monoclinic UB2O6 (space group C2/c), 2D sheet, thickness of 2 layers
functional: HSE06+D3(BJ)
ionisation energy: 9.3 eV